Calculated properties

transition-state theory on RPBE-D3(0) on r2SCAN+rVV10 geometries gives one O atom on free-standing graphene with a four-atom hole (one C and its three neighbours) whose 6 rim atoms each carry one H (remark: not checked against measurements; only between two bound sites, not for getting free; rough, by a factor of ten or more; no tunnelling) a log10 of the rate of crossing the barrier through the sheet in s⁻¹ (from where it lands, 25 °C) of -31.8 and a log10 of the rate of crossing the barrier through the sheet in s⁻¹ (from where it lands, 400 °C) of -6.6.
transition-state theory on r2SCAN+rVV10 gives one Ar atom on unsupported pristine monolayer WSe2 in the 1H phase (remark: not checked against measurements; bonds of the sheet break open; new bonds form within the sheet; assumes that the spin changes freely; rough, by a factor of ten or more; no tunnelling) a log10 of the rate of crossing the barrier through the sheet in s⁻¹ (per opening, from the gas at 1 bar, 25 °C) of -165.1, a log10 of the prefactor for crossing the barrier through the sheet in s⁻¹ (per opening, from the gas at 1 bar, 25 °C) of 5.5, a log10 of the rate of crossing the barrier through the sheet in s⁻¹ (per opening, from the gas at 1 bar, 400 °C) of -69.8 and a log10 of the prefactor for crossing the barrier through the sheet in s⁻¹ (per opening, from the gas at 1 bar, 400 °C) of 5.7.
transition-state theory on HSE06-D3(BJ) on r2SCAN+rVV10 geometries gives one H2 molecule on free-standing graphene with a divacancy whose 4 rim atoms each carry one H (remark: not checked against measurements; rough, by a factor of ten or more; no tunnelling) a log10 of the rate of crossing the barrier through the sheet in s⁻¹ (per opening, from the gas at 1 bar, 25 °C) of -39.3 and a log10 of the rate of crossing the barrier through the sheet in s⁻¹ (per opening, from the gas at 1 bar, 400 °C) of -13.5.